formula; symmetry; system; functional; phonon-limited electrical resistivity at room temperature (r2SCAN, including any spin-orbit correction) [μΩ cm]; electron mean free path λ at room temperature (r2SCAN, with any SOC correction) [nm]
Sc2InS; P63/mmc; spin-orbit: if heavy; phonons alone in r2SCAN, at 300 K; 36.53; 5.5